Calculated properties

CsKSn2As2 (P3m1) by DFT (LDA) (remark: doubtful: it includes the strain energy of another functional's geometry) → ΔE_f -0.4 eV/atom
ordered Ge0.375Si0.625 (Pmm2) by PET-OMAD-S (machine-learned potential) → ΔE_f 0.0 eV/atom
ordered Cs1.5Rb0.5S (P-4m2) by DFT (r2SCAN) → ΔE_f -1.2 eV/atom
Ni2YGe2 (I4/mmm) by hybrid DFT (HSE06) → ΔE_f -0.8 eV/atom